With r2SCAN+rVV10, we obtain for ZrSSe(Se-Zr-S)/SnSe₂ in AbC BcA stacking, ZrSSe on top and its atoms listed from the bottom (sites lettered from the bottom, anions in capitals, strained to a common lattice) (remark: not checked against measurements) a valence band maximum at 0.24 of the way from Γ to M relative to the upper vacuum level of -6.103 eV, a projected weight of the highest-energy valence band state on layer 1 from the bottom of 99 %, a projected weight of the highest-energy valence band state on layer 2 from the bottom of 1 %, a conduction band edge at M with respect to the vacuum level above the slab of -5.172 eV, a wavefunction weight on layer 1 from the bottom at the conduction band edge E_c of 43 % and a wavefunction weight on layer 2 from the bottom at the conduction band edge E_c of 57 %.